crystal, symmetry, system, experimental value, method, remark, result
CO2, P42/mnm, -, "CO2 (solid, Pa-3): Young's modulus = 13.12 GPa (80 K)", vdW-DF2, -, Voigt–Reuss–Hill shear modulus 5.95 GPa; Young's modulus (Voigt–Reuss–Hill average) 15.77 GPa; elastic constant C11 18.61 GPa; elastic constant C12 12.07 GPa; elastic constant C13 13.85 GPa
HfCoSi, R-3m, in the VCoSi lattice, -, SevenNet-l3i5 (machine-learned potential), -, Voigt–Reuss–Hill shear modulus 41.80 GPa; Young's modulus (Voigt–Reuss–Hill average) 119.1 GPa; elastic constant C11 297.4 GPa; elastic constant C12 240.4 GPa; elastic constant C13 240.6 GPa; elastic constant C33 321.4 GPa
Zn3PbTe4, Pm-3m, -, -, MACE-MPA-0 (machine-learned potential), -, Voigt–Reuss–Hill shear modulus 19.74 GPa; Young's modulus (Voigt–Reuss–Hill average) 51.47 GPa; elastic constant C11 76.20 GPa; elastic constant C12 27.35 GPa; elastic constant C44 17.12 GPa; Poisson's ratio (Voigt–Reuss–Hill average) 0.303
Ti2GaAl3, R-3m, on the lattice of Hf2GaAl3, -, r²SCAN, -, Voigt–Reuss–Hill shear modulus 80.78 GPa; Young's modulus (Voigt–Reuss–Hill average) 184.9 GPa; elastic constant C11 195.5 GPa; elastic constant C12 30.74 GPa; elastic constant C13 33.98 GPa; elastic constant C33 190.8 GPa
InGaMgO4, R3m, -, -, PBEsol+D3, -, Voigt–Reuss–Hill shear modulus 57.34 GPa; Young's modulus (Voigt–Reuss–Hill average) 153.0 GPa; elastic constant C11 231.5 GPa; elastic constant C12 133.7 GPa; elastic constant C13 106.0 GPa
Fe2CuAlC, P4/mmm, -, -, PET-OMat-S (machine-learned potential), -, Voigt–Reuss–Hill shear modulus 85.45 GPa; Young's modulus (Voigt–Reuss–Hill average) 223.0 GPa; elastic constant C11 392.4 GPa; elastic constant C12 115.2 GPa; elastic constant C13 90.32 GPa; elastic constant C33 343.6 GPa
HgCd5S2Te4, P3m1, -, -, GGA-PBEsol, -, Voigt–Reuss–Hill shear modulus 13.77 GPa; Young's modulus (Voigt–Reuss–Hill average) 37.53 GPa; elastic constant C11 64.24 GPa; elastic constant C12 37.89 GPa; elastic constant C13 32.29 GPa; elastic constant C33 76.20 GPa
ZrSb2O6F2, P-3m1, -, -, SevenNet-0+D3(BJ) (machine-learned potential), -, Voigt–Reuss–Hill shear modulus 24.91 GPa; Young's modulus (Voigt–Reuss–Hill average) 63.72 GPa; elastic constant C11 148.8 GPa; elastic constant C12 73.66 GPa; elastic constant C13 29.61 GPa; elastic constant C33 30.10 GPa
RuAg4Cu5, P3m1, -, -, PET-OMat-S (machine-learned potential), -, Voigt–Reuss–Hill shear modulus 36.92 GPa; Young's modulus (Voigt–Reuss–Hill average) 100.9 GPa; elastic constant C11 194.8 GPa; elastic constant C12 118.3 GPa; elastic constant C13 81.28 GPa; elastic constant C33 187.9 GPa
C6H18B3Cl6N3Pb3, R3c, -, -, r2SCAN+D3(BJ), -, Voigt–Reuss–Hill shear modulus 6.37 GPa; Young's modulus (Voigt–Reuss–Hill average) 16.34 GPa; elastic constant C11 27.53 GPa; elastic constant C12 8.12 GPa; elastic constant C13 7.39 GPa
PbPtO4, P2/m, -, -, SevenNet-l3i5 (machine-learned potential), -, Voigt–Reuss–Hill shear modulus 52.38 GPa; Young's modulus (Voigt–Reuss–Hill average) 130.1 GPa; Poisson's ratio (Voigt–Reuss–Hill average) 0.242; polycrystalline longitudinal sound velocity 3.974 km s⁻¹; isotropic aggregate VS 2.318 km s⁻¹; Debye temperature from elastic constants 323.6 K
ReNi7, Fm-3m, -, -, r²SCAN, doubtful, Voigt–Reuss–Hill shear modulus 95.38 GPa; Young's modulus (Voigt–Reuss–Hill average) 252.5 GPa; elastic constant C11 311.1 GPa; elastic constant C12 202.3 GPa; elastic constant C44 138.8 GPa; Poisson's ratio (Voigt–Reuss–Hill average) 0.324
BeMnO2, I-42d, -, -, GGA-PBEsol, not the ground state, Voigt–Reuss–Hill shear modulus 63.02 GPa; Young's modulus (Voigt–Reuss–Hill average) 167.8 GPa; elastic constant C11 253.6 GPa; elastic constant C12 137.9 GPa; elastic constant C13 141.9 GPa; elastic constant C33 174.1 GPa
ZnY2SiN4, I-42m, -, -, GGA-PBEsol, -, Voigt–Reuss–Hill shear modulus 27.18 GPa; Young's modulus (Voigt–Reuss–Hill average) 76.33 GPa; elastic constant C11 169.3 GPa; elastic constant C12 112.2 GPa; elastic constant C13 116.9 GPa
Cs2YBiS4, P2/m, -, -, PET-OMAD-S (machine-learned potential), -, Voigt–Reuss–Hill shear modulus 24.33 GPa; Young's modulus (Voigt–Reuss–Hill average) 61.03 GPa; Poisson's ratio (Voigt–Reuss–Hill average) 0.254; polycrystalline longitudinal sound velocity 3.842 km s⁻¹; isotropic aggregate VS 2.206 km s⁻¹; Debye temperature from elastic constants 238.2 K
ordered Sn0.2Si0.8, I41/amd, in the GeSi4 lattice, -, r²SCAN, -, Voigt–Reuss–Hill shear modulus 55.06 GPa; Young's modulus (Voigt–Reuss–Hill average) 143.6 GPa; elastic constant C11 205.1 GPa; elastic constant C12 67.24 GPa; elastic constant C13 95.11 GPa